{"formula": "LiInMo3O8", "sg": "P3m1", "xc": "r2SCAN with spin–orbit coupling", "VB spin splitting [meV]": 0.00, "spin splitting of the conduction band [meV]": 0.00}
{"formula": "platinum", "sg": "R-3m, No. 166", "xc": "r²SCAN", "shortest Pt–Pt distance [angstrom]": 2.75}
{"formula": "Y3PtSn3", "sg": "C2/m", "xc": "r²SCAN", "DOS at E_F with SOC [per eV per atom]": 0.53}
{"formula": "Nb3V(PO4)6", "sg": "P1, No. 1", "xc": "r2SCAN+U", "electric field gradient V_zz at V [×10²¹ V/m²]": 8.08, "V-site field-gradient asymmetry parameter": 0.05, "absolute value of eQV_zz/h at the vanadium nucleus [MHz]": 10.2, "highest ν_NQR(V) [MHz]": 2.18}
{"formula": "MgInRhO4", "sg": "P4_122, No. 91", "xc": "r²SCAN", "electric field gradient V_zz at Mg [×10²¹ V/m²]": -0.043, "Mg-site field-gradient asymmetry parameter": 0.39, "absolute value of eQV_zz/h at the magnesium nucleus [MHz]": 0.208, "highest ν_NQR(Mg) [MHz]": 0.061, "electric field gradient V_zz at In [×10²¹ V/m²]": -3.20, "In-site field-gradient asymmetry parameter": 0.42}
{"formula": "Sc3CoGe3", "sg": "C2/m", "xc": "r²SCAN", "D(E_F) [per eV per atom]": 0.43}
{"formula": "TaRhZn2", "sg": "P4mm, No. 99", "xc": "r²SCAN", "elastic shear modulus [GPa]": 70.4, "elastic modulus [GPa]": 184, "negative ratio of transverse to axial strain": 0.31, "density [g/cm3]": 11.7, "bulk modulus under hydrostatic loading [GPa]": 157, "elastic anisotropy (universal index)": 1.0}
{"formula": "In3Se2", "sg": "Fdd2", "xc": "r2SCAN+rVV10", "plasma frequency ω_p [eV]": 2.43, "root-mean-square Fermi velocity [×10⁵ m/s]": 6.20, "product of electrical resistivity ρ and carrier mean free path λ [×10⁻¹⁶ Ω m²]": 53.2, "minimum plasma energy ħω_p [eV]": 1.98, "largest principal value of ω_p [eV]": 2.94, "ρλ product along the best axis [×10⁻¹⁶ Ω m²]": 40.5}
{"formula": "ordered RbLiSe0.5S0.5", "sg": "P4mm, No. 99", "xc": "HSE", "calculated E_g [eV]": 3.62}
{"formula": "Eu2RhAl4Ge2", "sg": "I4/mmm, No. 139", "xc": "r²SCAN", "plasma frequency ω_p [eV]": 2.61, "root-mean-square Fermi velocity [×10⁵ m/s]": 3.24, "product of electrical resistivity ρ and carrier mean free path λ [×10⁻¹⁶ Ω m²]": 25.7, "minimum plasma energy ħω_p [eV]": 0.95, "largest principal value of ω_p [eV]": 3.12, "ρλ product along the best axis [×10⁻¹⁶ Ω m²]": 18.0}
{"formula": "C28H18Br4CuF2N2O2", "sg": "C2", "xc": "r2SCAN+rVV10 shifted to the HSE06 gap", "long-wavelength index of refraction": 1.83, "electronic part of the relative permittivity (ε_el)": 3.36, "real refractive index (589 nm)": 1.89, "birefringence Δn at long wavelengths": 0.302, "Δn at 589 nm": 0.353, "Abbe number": 17}
{"formula": "α-mercurous molybdate", "sg": "C2/c, No. 15", "xc": "r2SCAN+rVV10", "bulk modulus K [GPa]": 68}
{"formula": "Na3Tl2NiO6", "sg": "C2/m", "xc": "r2SCAN+U", "effective mass of electrons [mₑ]": 6.20}
{"formula": "Er5Si3C", "sg": "P6_3/mcm, No. 193", "xc": "r²SCAN", "density [g/cm3]": 8.11}
{"formula": "Y6Pt2Al", "sg": "Immm, No. 71", "xc": "r²SCAN", "perceptual lightness L*": 77, "a* coordinate in CIELAB color space": 0.00, "CIELAB b*": 4, "CIELAB chroma": 4}
{"formula": "Ce2Br2Cl3", "sg": "C2/m, No. 12", "xc": "r2SCAN+U", "spacing between the uppermost valence band and the next one of like spin [eV]": 0.80}
{"formula": "ordered Ba0.75Sr0.1875Ca0.0625", "sg": "P4/mmm, No. 123", "xc": "r²SCAN", "elastic modulus c11 [GPa]": 14.8, "elastic modulus c12 [GPa]": 5.4, "elastic modulus c13 [GPa]": 9.1, "elastic modulus c33 [GPa]": 10.9, "elastic modulus c44 [GPa]": 9.5, "elastic modulus c66 [GPa]": 3.0}
{"formula": "La2Mg4PdCu", "sg": "Amm2, No. 38", "xc": "r²SCAN", "absolute value of eQV_zz/h at the copper nucleus [MHz]": 31.2, "highest ν_NQR(Cu) [MHz]": 15.7}
{"formula": "CaNi2Si3", "sg": "Cmcm, No. 63", "xc": "r²SCAN", "interband contribution to ε_2 at 3 eV": 14, "interband contribution to ε_2 at 5 eV": 9.1}
{"formula": "Ag2GaGeTe4", "sg": "I-4, No. 82", "xc": "r2SCAN+rVV10", "remark": "metallic, and in good metals electrons carry most of the heat", "K/G": 6.25, "speed of sound (longitudinal) [km/s]": 3.09, "transverse acoustic velocity [km/s]": 1.12, "average sound velocity [km/s]": 1.28, "Debye temp. [K]": 121, "minimum lattice thermal conductivity [W/(m·K)]": 0.30}
{"formula": "Ta2NbO6", "sg": "P4_2/mnm, No. 136", "xc": "r²SCAN", "hole eff. mass (ab plane) [mₑ]": 1.7, "hole mass parallel to the c-axis [mₑ]": 4.2}
{"formula": "Cu4SbP10", "sg": "R3m, No. 160", "case": "121Sb Mössbauer spectroscopy", "xc": "r²SCAN", "δ_IS (Sb, rel. to InSb) [mm/s]": -2.47}
{"formula": "Ba3Pt2Ag4", "sg": "C2/m, No. 12", "xc": "r²SCAN", "average interband ε₂ between 800 and 2500 nm": 15}
{"formula": "CsRb2AlBi2", "sg": "Ibam, No. 72", "xc": "r2SCAN+rVV10", "effective electron mass in the a direction [mₑ]": 0.12, "electron mass parallel to the c-axis [mₑ]": 0.13, "b-axis electron effective mass [mₑ]": 0.14}
{"formula": "FeSb3(PO4)4", "sg": "Pm, No. 6", "xc": "r2SCAN+U", "number of 3d electrons per iron atom in filled states": 5.6, "VBM-referenced center of mass of the occupied Fe 3d partial DOS [eV]": -7.32, "number of 5s electrons per antimony atom in filled states": 1.7, "VBM-referenced center of mass of the occupied Sb 5s partial DOS [eV]": -6.48, "number of 5p electrons per antimony atom in filled states": 1.3, "VBM-referenced center of mass of the occupied Sb 5p partial DOS [eV]": -5.34}
{"formula": "Rb2AsH", "sg": "Cmcm", "xc": "r2SCAN+rVV10", "first-neighbor distance r(As–H) [angstrom]": 1.54, "first-neighbor distance r(Rb–H) [angstrom]": 3.01}
{"formula": "ordered NaIn0.5Al0.5S2", "sg": "I-4, No. 82", "xc": "r2SCAN+rVV10", "number of 5s electrons per indium atom in filled states": 0.9, "VBM-referenced center of mass of the occupied In 5s partial DOS [eV]": -5.75, "number of 5p electrons per indium atom in filled states": 1.5, "number of 3p electrons per aluminum atom in filled states": 1.6, "number of 3p electrons per sulfur atom in filled states": 4.9, "VBM-referenced center of mass of the occupied S 3p partial DOS [eV]": -1.48}
{"formula": "CaCu3Ga5", "sg": "Cmcm, No. 63", "xc": "r²SCAN", "electric field gradient V_zz at Ca [×10²¹ V/m²]": -0.51, "Ca-site field-gradient asymmetry parameter": 0.63, "absolute value of eQV_zz/h at the calcium nucleus [MHz]": 0.507, "highest ν_NQR(Ca) [MHz]": 0.104}
{"formula": "La8Zn2Al", "sg": "C2/m, No. 12", "xc": "r²SCAN", "first-neighbor distance r(La–Zn) [angstrom]": 2.97, "first-neighbor distance r(La–Al) [angstrom]": 3.28}
{"formula": "NH4V(NH3)O(PO4)", "sg": "P21", "xc": "r2SCAN+U+rVV10 shifted to the HSE06 gap", "long-wavelength index of refraction": 1.69, "electronic part of the relative permittivity (ε_el)": 2.84, "real refractive index (589 nm)": 1.71, "birefringence Δn at long wavelengths": 0.121, "Δn at 589 nm": 0.130, "Abbe number": 50}
{"formula": "PtCu2Au8", "sg": "C2/m, No. 12", "xc": "r²SCAN", "DOS at E_F with SOC [per eV per atom]": 0.32}
{"formula": "Th4P3N2", "sg": "C2/m, No. 12", "xc": "r²SCAN", "number of 6d electrons per thorium atom in filled states": 2.1, "Th 6d-band center vs. E_F (occupied states) [eV]": -3.54, "number of 5f electrons per thorium atom in filled states": 0.6, "Th 5f-band center vs. E_F (occupied states) [eV]": -2.57, "number of 3p electrons per phosphorus atom in filled states": 3.8, "P 3p-band center vs. E_F (occupied states) [eV]": -2.68}